Computed values

a single Rh adatom on Rh(111) with Pd in a quarter of its top layer | GGA-PBEsol (remark: functionals disagree on its spin; the added element's arrangement is assumed) | distance to the nearest Rh atom (at its lowest site) 2.44 Å | height above the clean surface's outermost atom (at its lowest site) 1.73 Å | Bader charge (at its lowest site) 0.02 e | magnitude of its Hirshfeld spin moment (at its lowest site) 0.00 μB